DFT results

## rutile cell of 16 TiO2 formula units in which 1 La and 1 V occupy Ti sites, lowest-energy configuration found, zero stress, space group P1
r2SCAN+rVV10 results
remark: not checked against measurements; the rutile cell is partly reconstructed; the rutile cell can't hold a distortion that may lower it
mean bond length of Ti: 1.950 Å
shortest bond of Ti: 1.810 Å
effective coordination number of Ti: 5.6
largest displacement of Ti from its ideal site: 0.27 Å
mean bond length of V: 1.778 Å
shortest bond of V: 1.723 Å

## anatase polymorph of TiO2 with 1 Nd and 1 Ta incorporated substitutionally at Ti sites for every 16 formula units, lowest-energy configuration found, zero stress, space group P1
r2SCAN+rVV10 results
remark: not checked against measurements
mean bond length of Ti: 1.941 Å
shortest bond of Ti: 1.716 Å
effective coordination number of Ti: 5.7
largest displacement of Ti from its ideal site: 0.31 Å
mean bond length of Nd: 2.274 Å
shortest bond of Nd: 2.205 Å

## (001) TiO2/HfO2 SL (anatase), fully relaxed C2/c cell, repeat of 2 + 1 cation layers
r2SCAN+rVV10 results
remark: not checked against measurements
mean bond length of Ti: 1.953 Å
shortest bond of Ti: 1.858 Å
effective coordination number of Ti: 5.8
largest displacement of Ti from its ideal site: 0.15 Å
mean bond length of Hf: 2.046 Å
shortest bond of Hf: 2.010 Å

## periodic stack of TiO2 and ZrO2 (100) layers sharing one rutile lattice, space group P2, fully relaxed cell, 7/1 cation-plane repeat
r2SCAN+rVV10 results
remark: not checked against measurements; the rutile cell can't hold a distortion that may lower it
mean bond length of Ti: 1.961 Å
shortest bond of Ti: 1.930 Å
effective coordination number of Ti: 6
largest displacement of Ti from its ideal site: 0.14 Å
mean bond length of Zr: 2.067 Å
shortest bond of Zr: 2.047 Å

## alpha-PbO2-type polymorph of TiO2 with 1 scandium and 1 phosphorus co-substituted for titanium in every 16 formula units, lowest-energy configuration found, zero stress, space group P1
r2SCAN+rVV10 results
remark: not checked against measurements; the α-PbO2-type cell's phonons weren't tested
mean bond length of Ti: 1.931 Å
effective coordination number of Ti: 5.3
mean bond length of Sc: 2.101 Å
effective coordination number of Sc: 5.8
mean bond length of P: 1.563 Å
effective coordination number of P: 4

## rutile cell of 16 TiO2 formula units in which 1 Be and 2 Sb occupy Ti sites, lowest-energy configuration found, zero stress, space group P1
r2SCAN+rVV10 results
remark: not checked against measurements; the rutile cell is partly reconstructed; the rutile cell can't hold a distortion that may lower it
mean bond length of Ti: 1.946 Å
shortest bond of Ti: 1.794 Å
effective coordination number of Ti: 5.7
largest displacement of Ti from its ideal site: 0.24 Å
mean bond length of Sb: 1.976 Å
shortest bond of Sb: 1.910 Å